First-principles data

formula & space group & system & theory & remark & result \\
\hline
unsupported 5-cation-layer HfO$_2$ (101) slab cleaved from the centrosymmetric orthorhombic Pbcn phase & - & pristine surface, indexed using lattice parameters 4.9, 5.7 and 5.2 Å & HSE06 on r2SCAN+rVV10 geometries & not checked against measurements; the k-mesh can miss a band edge & two-surface average ionization energy (IE) 7.03 eV; electron affinity χ (two-surface average) 1.89 eV; calculated bandgap (counting any surface states) 5.14 eV \\
Ca-doped wurtzite ZnO with Ca on 25% of cation sites & - & unstressed, disorder represented by a single Zn$_{36}$Ca$_{12}$O$_{48}$ quasirandom cell & r2SCAN+rVV10 & - & mean atomic charge of Zn from Bader analysis 1.27 e; mean atomic charge of Ca from Bader analysis 1.54 e; mean atomic charge of O from Bader analysis -1.34 e \\
MoP & P-6m2 & free-standing 0.84 nm thick (10-10) film, 6 atomic layers, unlike faces with the top one P-terminated, with 9.7 F atoms/nm² adsorbed in an ordered layer on the top face, 300 K, current along [0001], by projection on atomic spheres & DFT-r2SCAN & - & proportion of the total ballistic conductance G$_{bal}$ in atomic plane 6 from the top (a plane of molybdenum) 39.9 % \\
bare anatase TiO2(101) & - & ordered monolayer of the thiol C11H22S (R-SH → RS* + H*, R = undec-10-enyl, H* on a surface anion), 2.58 molecules per nm², 1 per cell & rev-vdW-DF2 & protons moved, so the layer isn't quite the equation's product & number of gauche defects in the tails 0 per cell; average number of bonds between adsorbate and surface, N$_b$ 1 per molecule; adsorbate–substrate bond distance r(S–Ti) 2.73 angstrom \\
gaseous Ni(MeCp)2 & - & name: bis(methylcyclopentadienyl)nickel & r2SCAN-D4//ωB97X-D3(BJ) & not checked against measurements; the double hybrid and the other functionals disagree & VDE of the anion 1.22 eV \\
bare Ru(0001) & - & Cl atom (bonded to Ta) of intact adsorbed TaCl5, coverage 0.99 per nm² & RPBE ΔSCF on r2SCAN+rVV10 geometries & not checked against measurements; a charge-transfer final state, so the main line may lie higher & Cl 2p3/2 binding energy plus the adsorbate-free surface's work function, minus the 2p3/2 binding energy of Cl bonded to Ta in gaseous TaCl$_5$ at 2.27 Å from its heavy neighbor -3.44 eV \\
the reaction MoO(CH3)Cl3* + H* → MoOCl3* + CH4* on Mo(321) & - & - & rev-vdW-DF2 & this method missed its lab check; only an estimate, as no saddle converged; further bonds break past the saddle & activation energy E$_a$ (reference: reactants adsorbed separately) 0.88 eV \\
rearranged form of amorphous InGaZnO4 with OH & - & recoil ejection of Ga(OH) from the surface, 1.16 nm² cell, 0 K, initial velocity along the outward normal given to the whole Ga(OH) unit, which is anchored by 3 Ga-O bonds and whose Ga sits 2.48 Å below the top atom & r2SCAN molecular dynamics & not checked against measurements; may be off, as the trajectory didn't conserve energy well; a learned potential made the glass; the threshold for a recoil of one of its atoms alone could be quite different & threshold recoil energy (at which the Ga leaves as GaO(OH)) 16.2 eV \\